Ge1 Si6 Sn3 (R3m) by GFN1-xTB (tight binding) -> elastic constant C44 23.96 GPa, Poisson's ratio (Hill average) 0.324, Vickers hardness (empirical estimate) 4.102 GPa, longitudinal speed of sound in a polycrystal 5.115 km/s, transverse speed of sound in a polycrystal 2.608 km/s, elastic Debye temperature 298.2 K
PtPdGe4 (P4/mmm) by PET-OMAD-S (machine-learned potential) -> elastic constant C44 5.24 GPa, Poisson's ratio (Hill average) 0.471, longitudinal speed of sound in a polycrystal 3.703 km/s, transverse speed of sound in a polycrystal 0.868 km/s, elastic Debye temperature 112.9 K
Au2 Pt3 (P-3m1) by PET-OMAD-S (machine-learned potential) -> elastic constant C44 18.34 GPa, Poisson's ratio (Hill average) 0.414, longitudinal speed of sound in a polycrystal 3.696 km/s, transverse speed of sound in a polycrystal 1.419 km/s, elastic Debye temperature 191.0 K
Ni5 Sn1 (R32) by MACE-MPA-0 (machine-learned potential) -> elastic constant C44 52.65 GPa, Poisson's ratio (Hill average) 0.339, longitudinal speed of sound in a polycrystal 5.224 km/s, transverse speed of sound in a polycrystal 2.578 km/s, elastic Debye temperature 373.8 K
Ag1 Al1 Mg2 Se4 (I-42m) by PET-OMAD-S (machine-learned potential) -> elastic constant C44 20.37 GPa, Poisson's ratio (Hill average) 0.359, longitudinal speed of sound in a polycrystal 4.205 km/s, transverse speed of sound in a polycrystal 1.971 km/s, elastic Debye temperature 225.6 K
Ge1 Sn1 Sr4 (R-3m) by PET-OMAD-S (machine-learned potential) -> elastic constant C44 17.73 GPa, Poisson's ratio (Hill average) 0.268, longitudinal speed of sound in a polycrystal 3.414 km/s, transverse speed of sound in a polycrystal 1.922 km/s, elastic Debye temperature 188.4 K
HgCd2SSe2 (P3m1) by PET-MAD-S 1.6 (machine-learned potential) -> elastic constant C44 12.49 GPa, Poisson's ratio (Hill average) 0.373, longitudinal speed of sound in a polycrystal 3.389 km/s, transverse speed of sound in a polycrystal 1.525 km/s, elastic Debye temperature 168.8 K
InNi2Si2 (I4/mmm) by PET-OMat-S (machine-learned potential) -> elastic constant C44 1.72 GPa, Poisson's ratio (Hill average) 0.461
Ga4 In1 P5 (R3m) by PET-MAD-S 1.6+D3(BJ) (machine-learned potential) -> elastic constant C44 39.19 GPa, Poisson's ratio (Hill average) 0.257, Vickers hardness (empirical estimate) 6.804 GPa, longitudinal speed of sound in a polycrystal 5.632 km/s, transverse speed of sound in a polycrystal 3.222 km/s, elastic Debye temperature 386.4 K
Hg5 S3 Te2 (R3m) by PET-OMAD-S (machine-learned potential) -> elastic constant C44 11.23 GPa, Poisson's ratio (Hill average) 0.377, longitudinal speed of sound in a polycrystal 2.873 km/s, transverse speed of sound in a polycrystal 1.277 km/s, elastic Debye temperature 139.9 K
Al1 Ga1 In2 S4 (I-42m) by DFT-HSE06 -> elastic constant C44 25.98 GPa, Poisson's ratio (Hill average) 0.218, longitudinal speed of sound in a polycrystal 4.187 km/s, transverse speed of sound in a polycrystal 2.515 km/s, elastic Debye temperature 291.2 K
Cs2 F3 O3 Rb1 W1 (R3) by DFT-r2SCAN -> elastic constant C44 20.66 GPa, highest zone-centre vibration of the computed cell 921.8 cm⁻¹, energy of mixing from Rb3WO3F3 and Cs3WO3F3 in the R3 structure -24.89 meV/atom, Poisson's ratio (Hill average) 0.302, longitudinal speed of sound in a polycrystal 3.335 km/s, transverse speed of sound in a polycrystal 1.777 km/s
Ca3Se2Te (P-3m1) by PET-OMAD-S (machine-learned potential) -> elastic constant C44 37.50 GPa, Poisson's ratio (Hill average) 0.228, longitudinal speed of sound in a polycrystal 4.531 km/s, transverse speed of sound in a polycrystal 2.689 km/s, elastic Debye temperature 295.1 K
Ga1 Nb1 Pd1 (P63/mmc) by SevenNet-0 (machine-learned potential) -> elastic constant C44 32.09 GPa, Poisson's ratio (Hill average) 0.399, longitudinal speed of sound in a polycrystal 5.002 km/s, transverse speed of sound in a polycrystal 2.051 km/s, elastic Debye temperature 274.4 K
Al2 In1 N4 Sc1 (P-4m2) by PET-MAD-S 1.6 (machine-learned potential) -> elastic constant C44 106.4 GPa, Poisson's ratio (Hill average) 0.297, longitudinal speed of sound in a polycrystal 7.899 km/s, transverse speed of sound in a polycrystal 4.241 km/s, elastic Debye temperature 606.4 K
Co1 Pd7 (I4/mmm) by EAM (force field) -> elastic constant C44 79.58 GPa, Poisson's ratio (Hill average) 0.373, longitudinal speed of sound in a polycrystal 4.855 km/s, transverse speed of sound in a polycrystal 2.183 km/s, elastic Debye temperature 301.7 K
Cd3SnS4 (P4/mmm) by PET-OMAD-S (machine-learned potential) -> elastic constant C44 25.00 GPa, Poisson's ratio (Hill average) 0.309, longitudinal speed of sound in a polycrystal 4.393 km/s, transverse speed of sound in a polycrystal 2.308 km/s, elastic Debye temperature 280.4 K
Au1 In1 Sb1 (P4/nmm) by MACE-MPA-0 (machine-learned potential) -> elastic constant C44 0.61 GPa, Poisson's ratio (Hill average) 0.462
Au3 S3 Ta1 Te1 (R3m) by PET-MAD-S 1.6 (machine-learned potential) -> elastic constant C44 25.43 GPa, Poisson's ratio (Hill average) 0.282, longitudinal speed of sound in a polycrystal 2.897 km/s, transverse speed of sound in a polycrystal 1.596 km/s, elastic Debye temperature 177.9 K
Ca2CdI6 (P-31m) by PET-OMat-S+D3(BJ) (machine-learned potential) -> elastic constant C44 5.73 GPa, Poisson's ratio (Hill average) 0.278
Mg4 Pd1 Sn1 (I422) by PET-OMat-S (machine-learned potential) -> elastic constant C44 16.20 GPa, Poisson's ratio (Hill average) 0.373, longitudinal speed of sound in a polycrystal 4.296 km/s, transverse speed of sound in a polycrystal 1.933 km/s, elastic Debye temperature 233.6 K
Cu5 Fe4 (I4/mmm) by MACE-MPA-0 (machine-learned potential) -> elastic constant C44 96.16 GPa, Poisson's ratio (Hill average) 0.358, longitudinal speed of sound in a polycrystal 4.885 km/s, transverse speed of sound in a polycrystal 2.296 km/s, elastic Debye temperature 335.4 K
Ag1 Ge1 V1 (P4/nmm) by SevenNet-l3i5 (machine-learned potential) -> elastic constant C44 16.18 GPa, Poisson's ratio (Hill average) 0.417
AuGaSiSe4 (I-4) by PET-OMAD-S (machine-learned potential) -> elastic constant C44 27.25 GPa, Poisson's ratio (Hill average) 0.286, longitudinal speed of sound in a polycrystal 3.306 km/s, transverse speed of sound in a polycrystal 1.809 km/s, elastic Debye temperature 207.6 K